Relaxed structures from a DFT study of the gas-phase protolysis In(OH)F2 + H2O → In(OH)2F + HF

They can include metastable forms and fragments. Learned potentials proposed many of the starting structures.

The reactants' complex (2 F, 3 H, 1 In and 2 O atoms, singlet), relaxed in ωB97X-D3(BJ):
8
pbc="F F F"
In 0.079 0.7 -0.145
F 0.296 1.24 1.721
F -1.791 0.452 -0.696
O 1.5 0.958 -1.474
H 1.165 0.882 -2.375
O -0.127 -1.396 0.728
H -0.06 -1.233 1.683
H -1.061 -1.603 0.557
